Simulation summary

At the r2SCAN+U level, La$_2$MgNiO$_5$ [P2$_1$/m] shows a calculated bandgap of 3.16 eV.
According to r2SCAN+rVV10, Mn$_5$AgAs$_2$ [I4/mcm] has a calculated density of 6.89 g/cc, a formation energy ΔE$_{cp}$ relative to the most competing phases of 157 meV atom⁻¹, a cohesive energy of 3.46 eV per atom and a total density of states (TDOS) at E$_F$ of 0.52 per eV per atom.
At the DFT (PBEsol) level, NbMnGe [P-62m] shows a modulus of elasticity in shear of 97 GPa and an elastic modulus (E) of 247 GPa.
At the r2SCAN meta-GGA level, Na$_4$CdFe$_2$SnO$_8$ [C2/m] shows a V/N of 11.5 A^3/atom.
At the r2SCAN+rVV10 level, VMoO$_5$F [Pm] shows a calculated E$_g$ (direct) of 2.00 eV.
According to r2SCAN+U, Fe6AlTi4O16(AsO4) [C2] has a V/N of 12.5 A^3/atom.
At the r2SCAN meta-GGA level, Ba$_2$GeSiP$_4$ [P4$_1$2$_1$2] shows a calculated E$_g$ (direct) of 1.07 eV.
At the r2SCAN meta-GGA level, LiScSn [F-43m] shows a ΔE (ZrBeSi-type phase − this phase) of -236 meV atom⁻¹.
According to r2SCAN+rVV10, Ba$_4$CuInBi$_4$ [Pnma] has a V/N of 38.4 A^3/atom.
At the r2SCAN meta-GGA level, Fe2RuGe7 [I4/mmm] shows a V/N of 15.2 A^3/atom.
According to the relaxation of a second structure type (r2SCAN), beta-SrBr$_2$ [Fm-3m] has a DFT bandgap difference (rutile-type minus original structure) of 0.27 eV and a (V$_{rutile}$ − V$_{initial}$)/V$_{initial}$ of 16.2 %.
According to r2SCAN+rVV10, PtSn$_3$O$_5$ [C2/c] has a magnetization M of 0.00 μB/atom.
At the r2SCAN meta-GGA level, TiMoAl$_6$ [Cmmm] shows a bulk modulus K of 134 GPa.
At the r2SCAN+rVV10 level, Mn$_2$CrSbS$_6$ [Cm] shows a calculated density of 4.02 g/cc, a formation energy ΔE$_{cp}$ relative to the most competing phases of 31 meV atom⁻¹, a cohesive energy of 3.98 eV per atom and a total density of states (TDOS) at E$_F$ of 0.17 per eV per atom.
According to HSE06 hybrid DFT, Ag$_2$Cu(SO$_4$)F$_2$ [Cm] has a calculated E$_g$ (direct) of 3.53 eV.
At the r2SCAN+U level, NiGaO3 [R3] shows a ΔH$_f$ of -1.54 eV per atom.
At the r2SCAN meta-GGA level, TiMo2In [P42/mmc] shows a calculated bandgap of 0.00 eV.
At the r2SCAN meta-GGA level, YIn3N4 [Pbam] shows a magnetization M of 0.00 μB/atom.
According to r2SCAN+rVV10, Bi2SnS5 [P21/m] has a ΔH$_f$ of -0.44 eV per atom.
According to r2SCAN meta-GGA, the LuCr$_2$Ga$_4$ (110) surface [I4/mmm] has a surface energy of 1.16 J m-2.
According to r2SCAN+rVV10, RhZn$_3$Sb$_3$ [Cmcm] has a V/N of 20.8 A^3/atom.
According to r2SCAN with spin-orbit coupling, Na$_2$Mg$_3$Pb$_2$ [Ibam] has a signed inversion gap at the r2SCAN level (positive if normal, negative if inverted) of -0.42 eV.
According to r2SCAN+D4, TeS2 [P-3m1] has a modulus of elasticity in shear of 20 GPa and an elastic modulus (E) of 48 GPa.
According to DFT (PBEsol), LiNiMo2N4 [Pbcm] has a maximum local magnetic moment of 0.55 Bohr magnetons, a μ_0M_s of 0.00 T, a Fermi-level spin polarization magnitude of 0.00 % and a FM stabilisation energy against the most favourable competing order of -6 meV per magnetic atom.
At the r2SCAN meta-GGA level, Sr$_2$MgO$_2$(SO$_4$) [P-1] shows a calculated E$_g$ (direct) of 4.50 eV.
At the r2SCAN meta-GGA level, SiO2 [I4/m] shows a calculated density of 3.54 g/cc, a formation energy ΔE$_{cp}$ relative to the most competing phases of 211 meV atom⁻¹ and a cohesive energy of 6.26 eV per atom. As measured, SiO2 (amorphous, fused quartz) has a density of 2200 kg/m³, or 2.2 g/cm³ (298 K). As measured, SiO2 (phase not stated) has a cohesive energy of 6.43 eV per atom (heats of formation).
According to r2SCAN meta-GGA, niccolite (NiAs) has a calculated density of 7.87 g/cc, a formation energy ΔE$_{cp}$ relative to the most competing phases of 8 meV atom⁻¹, a cohesive energy of 4.05 eV per atom and a total density of states (TDOS) at E$_F$ of 0.46 per eV per atom. Measurements on NiAs (P63/mmc) find a density of 7.8 g/cm³ (niccolite).
At the r2SCAN+rVV10 level, Cu$_3$VS$_3$ [P4$_2$/mnm] shows a ΔH$_f$ of -0.51 eV per atom.
According to r2SCAN+rVV10, CaHgSn [Pnma] has a magnetization M of 0.00 μB/atom.
According to PBEsol+DMFT at 600 K with a fixed double counting, paramagnetic, Pd3Se [Cmcm] has a paramagnetic DMFT band gap of 0.0 eV, a DMFT mass enhancement 1/Z of 1.09, a DMFT Sommerfeld coefficient C$_{el}$/T per formula unit of 2.1 mJ/(mol K²), a maximum DMFT instantaneous local moment √⟨m_z²⟩ of 0.72 Bohr magnetons and a largest long-lived local moment of the paramagnet along a single axis from dynamical mean-field theory of 0.02 Bohr magnetons.
At the r2SCAN meta-GGA level, MnCrHf4Nb2N6 [P4mm] shows a formation energy ΔE$_{cp}$ relative to the most competing phases of 63 meV atom⁻¹ and a total density of states (TDOS) at E$_F$ of 0.26 per eV per atom.
According to HSE06 hybrid DFT, PIO$_4$ [I-4] has a calculated bandgap of 3.62 eV.